First-principles data

Crystal & Symmetry & Method & Formation energy from the elements [eV per atom] \\
\hline
Mg2TiPd8 & C2/m, No. 12 & DFT-r2SCAN & -0.53 \\
Zr2OsPdSb2 & I-42d & DFT-r2SCAN & -0.82 \\
KPrP4O12 & C2/c & DFT-r2SCAN & -2.65 \\
CoMnSe2 & P-4m2 & r2SCAN+rVV10 & -0.51 \\
Sr2ScGaTe5 & Cmc2_1, No. 36 & r2SCAN+rVV10 & -1.41 \\
Na2PbInCl5 & Cmc21 & r2SCAN+rVV10 & -1.57 \\
In2NpCl6 & P4_2/mnm, No. 136 & r2SCAN+U & -1.59 \\
MgAg3Ga2 & Cmmm, No. 65 & DFT-r2SCAN & -0.04 \\